Relaxed structures from a DFT study of Ge on B's site at the B core of the 30° Shockley partial in BAs (F-43m)

They can include metastable forms and reference structures, such as a clean host or a free molecule. Learned potentials proposed many of the starting structures, and made any amorphous part.

The defect in the dipole's cell (As288B287Ge, net moment 1 μB), relaxed in r2SCAN:
576
Lattice="18.0959 -16.6167 0.8433 17.1672 16.6167 -0.6945 0 0 13.5337" pbc="T T T"
As 10.555 7.943 -0.265
B 12.531 8.624 -0.164
B 24.256 8.648 -0.209
B 14.576 3.102 -0.057
As 14.526 5.174 -0.113
As 20.395 5.181 -0.092
B 16.482 5.864 -0.091
B 22.332 5.881 -0.135
As 16.465 7.936 -0.104
As 22.317 7.944 -0.145
B 18.42 8.626 -0.099
As 12.552 10.704 -0.14
As 18.428 10.697 -0.075
B 14.527 11.391 -0.082
B 20.38 11.387 -0.094
As 18.505 2.414 -0.02
B 20.439 3.112 -0.045
As 14.581 13.466 -0.011
As 20.409 13.459 -0.04
B 16.553 14.166 0.011
As 10.888 -0.382 0.143
As 16.663 -0.353 0.086
B 12.791 0.329 0.079
B 18.59 0.342 0.066
B 22.642 -2.416 0.231
B 10.934 -2.465 0.252
As 24.705 -5.865 0.383
B 9.052 -5.288 0.403
As 9.044 -3.263 0.395
As 26.681 -3.036 0.435
As 7.09 -5.925 0.5
B 26.68 -5.144 0.477
B 5.184 -2.467 0.611
As 5.246 -0.368 0.749
B 28.707 -2.383 0.773
B 3.353 0.349 0.825
As 34.789 -0.357 0.98
B 32.885 0.355 1.034
As 3.552 2.431 1.007
B 5.558 3.105 1.084
As 28.859 -0.301 1.152
As 5.597 5.184 1.158
B 29.116 3.189 1.299
As 29.141 5.239 1.325
B 7.583 5.85 1.32
B 9.567 8.654 1.392
As 9.645 2.359 1.497
As 27.18 2.534 1.498
As 11.564 5.164 1.496
As 23.314 5.204 1.546
B 25.239 5.938 1.459
As 13.519 7.937 1.543
As 25.234 7.98 1.458
B 11.605 3.086 1.564
B 23.347 3.136 1.593
As 17.468 5.175 1.61
B 13.529 5.86 1.559
B 19.413 5.867 1.6
As 19.395 7.935 1.588
B 15.484 8.626 1.584
B 21.341 8.626 1.559
As 15.499 10.7 1.61
As 21.343 10.688 1.578
B 17.461 11.392 1.627
B 21.508 0.351 1.742
As 15.573 2.41 1.66
As 21.423 2.424 1.65
B 17.516 3.105 1.659
As 17.505 13.465 1.689
B 19.461 14.163 1.68
B 17.757 -13.471 1.846
As 8.079 -0.56 1.844
As 13.752 -0.36 1.798
As 19.584 -0.35 1.767
As 25.389 -0.297 1.77
B 9.89 0.31 1.811
B 15.679 0.339 1.766
As 15.802 -14.17 1.857
As 17.802 -11.4 1.908
B 19.764 -10.713 1.925
B 15.867 -7.943 1.946
As 15.849 -5.876 1.934
B 17.795 -5.186 1.923
As 11.91 -3.139 1.946
As 17.746 -3.116 1.874
B 13.837 -2.432 1.883
B 19.689 -2.422 1.873
B 13.917 -10.694 1.959
As 13.921 -8.632 1.977
As 19.78 -8.639 1.95
B 21.744 -7.953 1.993
As 21.734 -5.875 1.976
B 11.946 -5.206 1.989
B 23.697 -5.178 2.039
As 23.66 -3.099 1.97
B 25.613 -2.363 2.029
As 25.695 -8.668 2.141
B 10.024 -7.974 2.078
As 10.017 -5.928 2.083
B 8.068 -2.563 2.094
As 27.678 -5.863 2.212
B 6.118 -5.245 2.218
B 27.162 0.576 2.168
As 6.13 -3.193 2.257
B 29.665 -5.2 2.377
B 6.338 0.315 2.443
As 29.708 -3.119 2.451
B 31.713 -2.443 2.527
As 2.392 -0.359 2.502
B 0.478 0.349 2.551
As 31.911 -0.357 2.695
B 30.033 0.348 2.771
As 6.556 2.382 2.774
As 30.085 2.453 2.927
B 28.168 5.928 3.037
B 8.578 3.026 3.092
B 26.202 3.297 3.144
As 8.579 5.133 3.057
As 26.204 5.302 3.136
As 10.555 7.945 3.119
B 10.555 5.849 3.151
B 22.335 5.882 3.248
As 22.318 7.944 3.238
B 12.529 8.632 3.217
B 24.261 8.641 3.176
As 12.546 10.717 3.24
As 12.621 2.397 3.304
As 24.321 2.463 3.282
B 14.572 3.1 3.328
B 20.441 3.112 3.338
As 14.525 5.172 3.271
As 20.397 5.181 3.292
B 16.48 5.864 3.293
As 16.465 7.935 3.28
B 18.42 8.626 3.284
As 18.431 10.698 3.307
B 14.523 11.396 3.303
B 20.383 11.389 3.288
As 20.42 13.461 3.342
B 18.601 0.343 3.448
B 24.352 0.371 3.398
As 18.508 2.414 3.363
As 14.57 13.471 3.372
B 16.544 14.167 3.397
As 18.71 -14.177 3.525
B 20.685 -13.478 3.55
As 10.826 -0.385 3.542
As 16.672 -0.352 3.467
As 22.467 -0.337 3.462
B 12.754 0.327 3.476
B 14.853 -13.462 3.574
As 14.883 -11.394 3.629
As 20.737 -11.406 3.617
B 16.834 -10.705 3.61
As 16.843 -8.635 3.633
B 18.797 -7.947 3.637
As 18.782 -5.876 3.625
B 14.868 -5.189 3.625
B 20.736 -5.187 3.647
As 14.823 -3.12 3.578
As 20.688 -3.115 3.59
B 10.925 -2.456 3.639
B 16.758 -2.424 3.552
B 22.635 -2.408 3.613
B 22.713 -10.727 3.68
As 11.004 -8.645 3.746
As 22.734 -8.644 3.701
B 12.945 -7.947 3.68
As 12.929 -5.885 3.67
B 24.707 -7.956 3.798
As 24.711 -5.86 3.764
B 9.037 -5.245 3.792
As 9.017 -3.188 3.787
As 26.701 -3.036 3.802
As 7.09 -5.922 3.886
B 26.688 -5.143 3.854
B 5.202 -2.468 3.993
B 27.228 0.57 3.997
B 28.736 -2.395 4.134
As 5.32 -0.379 4.115
B 3.402 0.342 4.189
As 34.759 -0.356 4.378
As 28.989 -0.32 4.406
B 32.839 0.351 4.425
As 3.561 2.427 4.384
B 5.562 3.103 4.459
As 5.6 5.183 4.537
B 29.135 3.197 4.643
As 27.213 2.521 4.715
As 29.147 5.242 4.695
B 7.585 5.85 4.702
B 9.566 8.657 4.776
As 9.626 2.352 4.881
B 11.595 3.079 4.948
As 11.56 5.16 4.88
As 23.313 5.204 4.933
B 13.527 5.858 4.941
B 25.242 5.93 4.853
As 13.518 7.936 4.923
As 25.236 7.975 4.854
B 21.339 8.625 4.942
As 25.518 -0.28 5.011
As 15.575 2.411 5.042
As 21.421 2.425 5.037
B 17.517 3.105 5.042
B 23.344 3.138 4.973
As 17.468 5.175 4.993
B 19.413 5.867 4.983
As 19.394 7.934 4.972
B 15.483 8.625 4.966
As 15.5 10.699 4.99
As 21.341 10.686 4.963
B 17.462 11.391 5.009
B 15.684 0.34 5.142
B 21.496 0.351 5.132
As 17.508 13.464 5.067
B 19.465 14.163 5.058
As 15.792 -14.173 5.243
B 17.752 -13.473 5.233
As 13.762 -0.36 5.169
As 19.577 -0.35 5.161
B 9.806 0.301 5.215
As 17.799 -11.401 5.292
B 13.92 -10.692 5.337
B 19.762 -10.711 5.309
As 19.78 -8.637 5.334
B 15.867 -7.942 5.329
As 15.849 -5.876 5.318
B 17.795 -5.185 5.307
As 11.913 -3.14 5.323
As 17.746 -3.116 5.258
As 23.676 -3.084 5.344
B 13.839 -2.432 5.263
B 19.688 -2.422 5.257
As 13.922 -8.631 5.359
B 21.746 -7.949 5.377
As 21.739 -5.87 5.358
B 11.947 -5.207 5.368
B 23.705 -5.169 5.418
B 25.641 -2.346 5.385
As 25.696 -8.667 5.523
B 10.024 -7.977 5.454
As 10.018 -5.931 5.454
B 8.05 -2.558 5.527
As 27.676 -5.859 5.595
B 6.114 -5.248 5.603
As 6.121 -3.199 5.65
B 29.66 -5.195 5.765
As 29.699 -3.111 5.84
As 8.052 -0.556 5.811
B 6.249 0.33 5.848
B 31.697 -2.437 5.916
As 2.413 -0.359 5.866
B 0.501 0.35 5.914
As 31.825 -0.345 6.098
B 29.884 0.383 6.171
As 6.536 2.389 6.163
As 30.042 2.466 6.308
As 8.575 5.133 6.442
B 28.174 5.914 6.415
B 8.572 3.027 6.478
B 26.253 3.144 6.491
As 26.235 5.22 6.5
B 10.553 5.848 6.535
As 10.554 7.945 6.501
As 24.338 2.448 6.648
B 22.332 5.881 6.63
As 22.317 7.944 6.622
B 12.53 8.627 6.597
B 24.255 8.65 6.555
As 12.551 10.708 6.616
B 24.472 0.385 6.714
As 12.627 2.399 6.684
As 18.505 2.414 6.747
B 14.576 3.103 6.71
B 20.439 3.113 6.72
As 14.526 5.174 6.654
As 20.394 5.181 6.675
B 16.481 5.865 6.676
As 16.465 7.936 6.664
B 18.419 8.626 6.669
As 18.428 10.697 6.692
B 14.526 11.393 6.681
B 20.379 11.387 6.673
As 14.579 13.468 6.746
As 20.409 13.459 6.727
As 22.532 -0.338 6.808
B 12.791 0.329 6.846
B 18.586 0.342 6.831
B 16.552 14.167 6.773
As 18.717 -14.177 6.904
B 20.69 -13.479 6.929
B 16.754 -2.424 6.936
As 10.888 -0.381 6.911
As 16.661 -0.353 6.853
B 14.833 -13.468 6.958
As 14.876 -11.396 7.011
As 20.739 -11.407 6.998
B 16.83 -10.708 6.993
As 16.842 -8.636 7.016
B 18.798 -7.947 7.021
As 18.784 -5.875 7.007
B 14.865 -5.189 7.009
B 20.74 -5.185 7.028
As 14.819 -3.121 6.962
As 20.694 -3.111 6.969
B 10.934 -2.465 7.019
B 22.647 -2.408 6.988
B 22.715 -10.729 7.062
As 11 -8.649 7.128
As 22.734 -8.644 7.084
B 12.943 -7.95 7.063
As 12.925 -5.887 7.054
As 24.71 -5.858 7.147
B 24.708 -7.956 7.18
B 9.052 -5.288 7.17
B 26.683 -5.138 7.239
As 9.044 -3.262 7.163
As 26.688 -3.027 7.186
As 7.09 -5.923 7.267
B 5.184 -2.467 7.378
B 28.711 -2.392 7.534
As 5.246 -0.367 7.517
B 3.353 0.349 7.591
As 34.785 -0.356 7.732
B 32.878 0.356 7.769
As 3.551 2.431 7.774
As 28.892 -0.312 7.875
B 5.558 3.105 7.851
As 5.597 5.184 7.924
B 29.122 3.188 8.051
As 29.143 5.24 8.086
B 7.583 5.85 8.086
As 27.18 2.555 8.213
B 25.244 5.93 8.202
As 25.236 7.975 8.215
B 9.566 8.655 8.158
As 9.645 2.359 8.264
B 11.605 3.086 8.331
B 23.355 3.131 8.348
As 11.564 5.165 8.262
As 23.317 5.2 8.308
B 13.529 5.862 8.325
As 13.518 7.939 8.307
B 21.341 8.625 8.326
As 21.343 10.688 8.345
As 15.574 2.41 8.427
As 21.428 2.424 8.412
B 17.517 3.105 8.426
As 17.468 5.175 8.378
B 19.414 5.867 8.367
As 19.396 7.935 8.356
B 15.483 8.627 8.351
As 15.497 10.703 8.376
B 17.459 11.393 8.394
B 19.459 14.164 8.446
As 19.587 -0.35 8.525
As 25.364 -0.309 8.467
B 15.679 0.339 8.534
B 21.514 0.351 8.487
As 17.503 13.467 8.454
As 15.798 -14.17 8.617
B 17.755 -13.472 8.611
As 17.747 -3.115 8.639
B 19.691 -2.422 8.635
As 8.078 -0.56 8.613
As 13.752 -0.36 8.565
B 9.889 0.31 8.579
As 17.801 -11.401 8.673
B 13.918 -10.695 8.723
B 19.764 -10.713 8.691
As 13.921 -8.632 8.742
As 19.78 -8.639 8.716
B 15.867 -7.944 8.712
As 15.849 -5.876 8.7
As 21.735 -5.875 8.741
B 17.795 -5.186 8.689
As 11.911 -3.139 8.712
As 23.659 -3.099 8.731
B 13.837 -2.432 8.65
B 27.169 0.561 8.651
B 10.025 -7.976 8.841
B 21.745 -7.953 8.759
As 10.017 -5.929 8.849
B 11.946 -5.207 8.755
B 23.699 -5.178 8.803
B 25.613 -2.364 8.781
As 25.695 -8.667 8.906
B 8.068 -2.563 8.861
As 27.678 -5.861 8.976
B 6.118 -5.246 8.985
As 6.13 -3.193 9.025
B 29.669 -5.212 9.139
As 29.72 -3.14 9.206
B 6.337 0.315 9.211
B 31.72 -2.446 9.289
As 2.388 -0.359 9.267
B 0.471 0.35 9.312
As 31.939 -0.356 9.439
B 30.065 0.351 9.506
As 6.556 2.382 9.541
As 30.081 2.458 9.692
As 8.578 5.134 9.824
B 28.172 5.929 9.8
B 8.578 3.026 9.859
B 26.201 3.308 9.889
As 26.201 5.315 9.887
B 10.554 5.849 9.918
As 10.554 7.946 9.886
B 24.264 8.635 9.939
As 24.321 2.463 10.049
As 14.525 5.173 10.037
B 22.339 5.878 10.013
As 16.465 7.936 10.046
As 22.32 7.941 10.004
B 12.529 8.63 9.985
As 12.548 10.712 10.008
B 24.341 0.362 10.139
As 12.621 2.397 10.071
As 18.511 2.414 10.129
B 14.572 3.101 10.095
B 20.446 3.11 10.103
As 20.4 5.179 10.058
B 16.48 5.864 10.059
B 18.42 8.627 10.051
As 18.43 10.699 10.074
B 14.522 11.396 10.071
B 20.383 11.389 10.055
As 14.572 13.472 10.142
As 20.418 13.462 10.109
As 16.677 -0.352 10.233
As 22.453 -0.342 10.212
B 12.754 0.327 10.243
B 18.608 0.343 10.212
B 16.544 14.167 10.165
As 18.707 -14.176 10.29
B 14.852 -13.462 10.341
B 20.683 -13.479 10.316
As 14.824 -3.12 10.345
B 16.76 -2.423 10.318
As 10.826 -0.385 10.309
As 14.884 -11.391 10.394
As 20.735 -11.407 10.383
B 16.835 -10.706 10.375
B 22.713 -10.728 10.446
As 16.843 -8.635 10.399
B 12.947 -7.945 10.446
B 18.797 -7.948 10.404
As 12.93 -5.884 10.436
As 18.781 -5.877 10.39
B 14.869 -5.188 10.392
B 20.735 -5.19 10.412
As 20.685 -3.118 10.354
B 10.925 -2.456 10.406
B 22.632 -2.415 10.376
As 11.005 -8.642 10.511
As 22.732 -8.645 10.468
As 24.709 -5.862 10.53
B 24.708 -7.959 10.564
B 9.038 -5.247 10.558
B 26.689 -5.144 10.622
As 9.018 -3.19 10.554
As 26.699 -3.033 10.573
As 7.091 -5.926 10.651
B 5.201 -2.468 10.76
Ge 27.217 0.518 10.752
B 28.772 -2.456 10.909
As 5.317 -0.379 10.882
B 3.397 0.342 10.956
As 34.76 -0.355 11.146
As 29.236 -0.435 11.207
B 32.84 0.353 11.195
As 3.559 2.427 11.151
B 5.561 3.102 11.226
As 5.599 5.183 11.304
B 29.162 3.228 11.425
As 29.164 5.269 11.466
B 7.584 5.849 11.468
B 9.565 8.654 11.543
As 9.625 2.352 11.648
As 27.205 2.712 11.552
As 11.56 5.16 11.647
B 25.244 5.926 11.623
As 25.237 7.973 11.621
B 11.595 3.079 11.715
B 23.347 3.135 11.745
As 23.314 5.202 11.702
B 13.527 5.858 11.709
B 19.415 5.866 11.749
As 13.518 7.936 11.691
As 19.395 7.934 11.738
B 15.483 8.625 11.734
B 21.34 8.624 11.708
As 21.341 10.686 11.729
As 15.576 2.411 11.808
As 21.423 2.424 11.805
B 17.518 3.105 11.808
As 17.469 5.175 11.759
As 15.499 10.699 11.759
B 17.462 11.391 11.776
As 17.508 13.465 11.836
B 19.465 14.164 11.826
As 13.764 -0.36 11.936
As 25.331 -0.379 11.87
As 19.582 -0.35 11.929
B 15.686 0.34 11.908
B 21.505 0.351 11.903
As 15.791 -14.172 12.011
B 17.751 -13.473 12
As 17.747 -3.115 12.025
B 13.84 -2.432 12.03
B 19.69 -2.422 12.024
B 9.806 0.3 11.981
As 17.798 -11.402 12.059
B 13.933 -10.678 12.105
B 19.761 -10.714 12.076
As 13.928 -8.622 12.126
As 19.777 -8.641 12.101
B 21.741 -7.957 12.144
B 15.872 -7.938 12.096
As 15.851 -5.873 12.085
As 21.73 -5.882 12.125
B 11.948 -5.207 12.135
B 17.796 -5.184 12.074
As 11.914 -3.14 12.09
As 23.649 -3.121 12.117
B 10.026 -7.978 12.221
As 10.018 -5.931 12.22
B 23.692 -5.193 12.187
B 25.611 -2.413 12.177
As 25.695 -8.668 12.291
B 8.049 -2.559 12.293
As 27.675 -5.862 12.366
B 6.115 -5.25 12.369
As 6.121 -3.2 12.416
B 29.664 -5.214 12.542
As 29.709 -3.14 12.632
As 8.051 -0.556 12.576
As 2.411 -0.359 12.635
B 6.248 0.329 12.615
B 31.704 -2.441 12.693
B 0.497 0.35 12.687
As 31.858 -0.346 12.9
As 6.535 2.389 12.929
B 29.924 0.385 13.003
As 30.048 2.471 13.091
B 8.572 3.027 13.245
As 8.575 5.133 13.209
B 28.176 5.92 13.19
B 26.235 3.174 13.331
As 26.227 5.244 13.297
B 10.553 5.847 13.302
As 24.329 2.451 13.433
As 12.627 2.399 13.451
As 22.515 -0.342 13.606
B 24.447 0.389 13.567
As 18.716 -14.177 13.672
B 14.838 -13.466 13.73
B 20.689 -13.48 13.696
As 14.82 -3.12 13.73
As 20.69 -3.114 13.74
B 16.755 -2.424 13.703
As 14.879 -11.393 13.782
As 20.738 -11.408 13.765
B 16.832 -10.707 13.761
B 22.714 -10.731 13.829
As 16.843 -8.635 13.784
B 12.944 -7.947 13.831
B 18.797 -7.948 13.788
As 12.926 -5.885 13.821
As 18.782 -5.876 13.775
B 14.866 -5.188 13.776
B 20.738 -5.188 13.797
As 11 -8.643 13.898
As 22.732 -8.647 13.851
B 24.706 -7.96 13.949
